When Mg3ZnSeS3 in Cm is calculated with r²SCAN, the energy of mixing from Mg3ZnSe4 and Mg3ZnS4 in the Cm structure is -6.893 meV/atom.